First-principles data

Q: What does HSEsol give for a (11-20) film of Ti2GaN (about 9 Å thick (on the ordered crystal's own axes), with Fe for the outermost Ti)?
A: The largest local spin magnetic moment μ_spin is 2.742 μ_B.

Task: estimate the vdW-DF3-opt2 result for Mo3TiTe8 in Pmm2, orthorhombic.
Answer: density of states within about 0.4 eV of the Fermi energy 0.469 states/eV per atom

Q: What does DFT-PBEsol give for the Rb4CsF5 (010) surface in C2/m, monoclinic (film thickness 4.0 Å)?
A: The surface energy is 0.26 J/m^2.

Task: estimate the PET-OMAD-S (machine-learned potential) result for AlGaIrCa in C2/m, monoclinic.
Answer: ΔEf -0.63 eV atom⁻¹